| Crystal | Space group | Functional | Remark | Energy of mixing ΔE_mix (reference states: TlTiPSe5 and TlTiAsSe5, both in space group P-1) [meV atom⁻¹] |
|---|---|---|---|---|
| monoclinic Tl2Ti2AsPSe10 | Cm | GGA-PBEsol | doubtful: it includes the strain energy of another functional's geometry | 0.271 |